Simulation summary

With revPBE+D3, we obtain for monoclinic europium phosphate a spin moment of europium of 6.07 μB.
Measurements on Eu (bcc, Im-3m) find an ordered moment of 5.9 μB (for Eu, helicoidal structure). With HSE06+D3, we obtain for europium (Eu) (Im3̄m) a spin moment of europium of 7.26 μB.
With HSEsol, we obtain for EuCdGeSe₄ (Ama2) a spin moment of europium of 6.93 μB.
Calculations on K₂EuSiSe₅ (P2₁/c) with HSE06 yield a spin moment of europium of 6.93 μB.